DFT results

We ran PBE0-D3(BJ)/SMD//B3LYP-D4 on aqueous Si-Ge oxidation by CH3CO3H (SiGe cluster model: Si(OH)3-GeH3) (3 extra explicit H2O, [etchant] = 1 M, multistep oxidation pathway) (remark: this method missed its lab check; ωB97M-V's barriers for Ge and SiGe are far above those from measured etch rates) and found that its ΔG‡ at 25 °C (maximum rise in G from the reactants or any prior minimum) is 82.2 kJ mol⁻¹ and its log10 k (Eyring, per bond, k in s⁻¹, 25 °C, 1 M etchant) is -1.6. We ran rev-vdW-DF2//r2SCAN+rVV10 on WF6 adsorbed on fluorinated wurtzite ZnO(10-10), with 11.9 F per nm² (coverage 0.75 per nm², intact) (remark: not checked against measurements; the surface is metastable, as it has a lower form; at best metastable, as a reacted form is lower in r2SCAN+rVV10; a bond of the surface opens) and found that its adsorption energy (negative if bound) is -0.08 eV. We ran r2SCAN meta-GGA on the polar Pca2₁ phase of HfO2 with 9.38 cat.% Be and compensating vacancies on 4.69% of O sites (stress-free, Hf29Be3O61 SQS supercell, one configuration) (remark: the polar phase is strongly distorted; a more distorted form of the stress-free polar phase is lower) and found that its mean static dielectric constant at fixed strain is 22.6, its static relative permittivity εr along the long axis a at constant strain is 19.4, its static dielectric constant along b at fixed strain is 22.8 and its static relative permittivity εr along the polar c-axis at constant strain is 25.6. When MgCu2 Laves phase (structure optimized with r2SCAN) is calculated with r2SCAN meta-GGA, the resistivity–mean free path product, constant-λ approximation is 8.01 ×10⁻¹⁶ Ω m². We ran r2SCAN meta-GGA on an O atom (bonded to 1 In, 1 Ga and 1 Zn; 2.96 Å from the defect) at an O vacancy holding one H (charge -1; as H on metal; the missing O was bonded to 1 In, 1 Ga and 1 Zn; nearest metals Zn at 2.0 Å, In at 2.1 Å, Ga at 2.2 Å, Ga at 2.6 Å and Ga at 2.9 Å) in am-InGaZnO4 (remark: such values missed their lab check; a learned potential made the glass; it may ionize in a larger cell; metals trap two of the electrons, and in HSE06 such forms are almost never as stable as charge +1) and found that its C_Q(¹⁷O) is 5.52 MHz and its asymmetry parameter η of the electric field gradient tensor is 0.50. We ran B2GP-PLYP-D3(BJ)//ωB97X-D3(BJ) on electron-impact ion-pair formation from gas-phase MoBr(CO)4 producing MoBr(CO)3⁻ and CO⁺ (remark: not checked against measurements) and found that its thermochemical threshold at 0 K is 11.43 eV. When an O atom (bonded to 3 In; to 4 In without the defect; 2.81 Å from the defect) at an O vacancy holding two H (charge +2; as one H on metal and a hydroxyl; the missing O was bonded to 4 In; nearest metals In at 2.0 Å, In at 2.3 Å, In at 2.4 Å, In at 3.0 Å and In at 3.7 Å) in am-In2O3 is calculated with r2SCAN meta-GGA (remark: such values missed their lab check; a learned potential made the glass), the C_Q(¹⁷O) is -3.35 MHz and the asymmetry parameter η of the electric field gradient tensor is 0.39. We ran r2SCAN+rVV10//rev-vdW-DF2 on surface-bound CH2C on silicon-terminated CoSi2(111) (remark: the same calculation in rev-vdW-DF2 missed its lab check) and found that its ΔE_form (ref. CH4(g) and H2(g)) is 3.03 eV. When the reaction AlCpI* → Al(Cp)* + I* on Al-terminated θ-CuAl2(001) is calculated with RPBE//rev-vdW-DF2 (remark: this method puts whole depositions too far uphill), the ΔE_rxn (species adsorbed separately) is 0.01 eV. When Ir(PF3)3 on the (111) surface of iridium is calculated with RPBE//rev-vdW-DF2 (remark: the same calculation in rev-vdW-DF2 missed its lab check; some starts fell apart, so it may be short-lived), the formation energy referenced to solid Ir and gas-phase HF, PH3 and H2 is -5.23 eV. We ran HISS on N-doped amorphous In-Zn-O (one N_O, In:Zn = 1:1) (where the host O had one 1.96 Å bond to Zn and two bonds to In of 2.02 and 2.14 Å) (remark: a learned potential made the glass; not checked against measurements, and a related check on crystals missed; a single hole may be bound too weakly; one site in one model) and found that its (+/0) CTL below the CBM is 1.03 eV, its (0/-) CTL below the CBM is 0.33 eV, its (+/0) CTL above the VBM is 1.94 eV and its (0/-) CTL above the VBM is 2.65 eV. We ran TASK on V_C near the interface of 4H-SiC with SiO2 on both polar c-plane faces (5.8 Å into 4H-SiC from interface 2 (C face, (000-1), 4H-SiC/SiO2), site bonded to 4 Si) (remark: one site in one model; the same calculation in HSE06 missed its lab check) and found that its (+2/+1) charge transition level above the VBM of 4H-SiC is 1.34 eV, its (+1/0) charge transition level above the VBM of 4H-SiC is 1.47 eV and its (0/-2) charge transition level above the VBM of 4H-SiC is 2.35 eV. We ran HSE06 on r2SCAN geometries on SiGe (F-43m) with Bi on 6.25% of the Ge sites (1.5×10²¹ cm⁻³) (ordered alloy, periodic array of neutral dopants, at the undoped r2SCAN lattice, no spin-orbit coupling) (remark: not checked against measurements) and found that its v_doped/v_undoped (band velocity at the Fermi surface, supercell folding corrected) is 1.03, its retained spectral weight (unfolded band, Fermi surface) is 82 %, its proportion of the band's wavefunction weight on Bi sites at E = EF is 9.6 % and its projected weight of the undoped band on the atom to be replaced, at the Fermi surface is 3.3 %. We ran r2SCAN meta-GGA on NbNiTe5 in Cmcm (relaxed using the r2SCAN functional, a the shortest axis and c the longest) (remark: without dispersion, so weakly bound layers or chains may lie too far apart) and found that its specific Sharvin conductance, (111) plane is 0.272 ×10¹⁵ S/m². We ran DFT (PBEsol) on polar orthorhombic HfO2 (space group Pca2_1) with 6.25% of the cations replaced by Gd and 6.25% by Nb (stress-free, one Hf28Gd2Nb2O64 SQS, most favourable unconstrained ferroelectric reversal path identified in a cell of 32 f.u.) (remark: not checked against measurements; its saddle is one of uniform reversal) and found that its ferroelectric switching energy barrier is 51.5 meV per formula unit. When the gas-phase ion-pair formation e⁻ + PdCl2(PMe3) → PdCl(PMe3)⁺ + Cl⁻ + e⁻ is calculated with r2SCAN-D4//ωB97X-D3(BJ) (remark: not checked against measurements), the thermochemical threshold at 0 K is 7.01 eV. We ran r2SCAN+rVV10 on a gain peak (mostly the O-H stretch of hydrogen-bonded OH bonded to two Hf; the lower in wavenumber of 2 such) in the infrared difference spectrum (after less before, reacting groups only, field normal to the surface, 20 cm-1 line width) of the step O-H* + SiMe3(NMe2) → O-SiMe3* + HNMe2 on hydroxylated m-HfO2(001) with 7.6 bridging OH/nm² (1.1 nm² supercell) (remark: such values missed their lab check in r2SCAN+rVV10; the product may have lower forms) and found that its harmonic frequency is 3264 1/cm. When the band of the Hf-Cl stretch of Cl bonded to Hf (mixed with the motion of the slab's own bonds; 2 modes per cell) at the reacting site after the step Si-H* + HfCl4 → Si-HfCl3* + HCl on 4H-SiC(0001), with one H on each top Si atom (1.0 nm² cell) is calculated with DFT (PBEsol) (remark: the product may have lower forms; less sure, as it couples to atoms that were held), the intensity-weighted mean harmonic frequency is 368 1/cm. When the reaction O-[C5H13O2Si]* + Hf(OtBu)4 → O-Hf(OtBu)3* + [C5H13O2Si]OtBu (Hf(OtBu)4 = tetrakis(tert-butoxo)hafnium) at a full inhibitor layer of trimethoxy(propyl)silane (bound by Si(nPr)(OMe)3 + H* → SiC5H13O2* + CH4O; 2.8 per nm²), less one molecule per cell, on amorphous SiO2 film surface with an areal OH density of 4.1/nm² (1.45 nm² surface unit cell) is calculated with HSE06-D3(BJ)//r2SCAN+rVV10 (remark: not checked against measurements; an unconfirmed saddle; crowded by its periodic images; one patch of a glass that a learned potential made; the slab has a lower form), the ETS − EIS, with the adsorbed state as initial state (IS) is 2.66 eV. When a vacant Ge site in zinc-blende Si0.5Ge0.5 in F-43m (an ordered alloy, charge -3, spin 1/2, about C2v symmetry, nucleus: Si with 3 Ge at 2.47 to 2.56 Å and 1 Si at 2.73 Å, with the most spin, mean of 2 alike) is calculated with HSE06 hybrid DFT (remark: a lower, rearranged state exists; the state is in doubt; the isotropic part lacks core polarization), the smallest-magnitude principal value of the ²⁹Si hyperfine tensor is -523 MHz, the intermediate-magnitude principal value of the ²⁹Si hyperfine tensor is -532 MHz and the silicon-29 hyperfine interaction along the principal axis of strongest coupling is -564 MHz. When TS1 (aqueous Mo–O cleavage by H2PO4⁻, MoO2(OH)-OMoO2OH cluster model of MoO3) (3 further explicit waters, etchant at 1 mol/L, a path on which the metal first binds the new group; at this point: Mo-O forms and H transfer) is calculated with ωB97M-V/SMD//B3LYP-D4, the Mo(central)–O(leaving) Wiberg index is 0.77, the intrinsic atomic orbital partial charge on the central molybdenum atom is 1.91 e, the IAO charge on the leaving O is -0.82 e and the Wiberg bond order (WBO) of the forming molybdenum–oxygen bond is 0.10. We ran RPBE-D3//r2SCAN+rVV10 on N2H4/Ge(100)-(2×1)-H (one H bonded to each dimer atom) (non-dissociative adsorption, θ = 0.78 nm⁻²) (remark: not checked against measurements) and found that its adsorption energy (negative if bound) is -0.28 eV. When perovskite Ti3AlN (structure optimized with r2SCAN) is calculated with PBEsol + Boltzmann transport with a constant mean free path (remark: not checked against measurements; the lattice has imaginary phonons at 295 K in one or more functionals), the orbital MR (B ⊥ I, Bλ = 100 T nm, three-axis average) is 2.7 %, the orbital MR (B ⊥ I, Bλ = 1000 T nm, three-axis average) is 82 %, the three-axis-averaged longitudinal orbital magnetoresistance at Bλ = 100 T·nm is 1.4 % and the three-axis-averaged longitudinal orbital magnetoresistance at Bλ = 1000 T·nm is 20 %. When the fifth transition state in the aqueous cleavage of the Si-N bond of Si(NH2)3-N(SiH3)2 (a cluster model of silicon nitride) by water (helped by NH4⁺) (3 further explicit waters, etchant at 1 mol/L, associative path; at this point: H transfer) is calculated with ωB97M-V/SMD//B3LYP-D4, the Si(central)–N(leaving) Wiberg index is 0.50, the intrinsic atomic orbital partial charge on the central silicon atom is 1.72 e and the IAO charge on the leaving N is -1.15 e.